IKMgNiO$_6$ (space group P312) | GGA-PBEsol (remark: doubtful) | directional harmonic mean hole mass ⟨1/m$_h$*⟩⁻¹: 3.698 m_0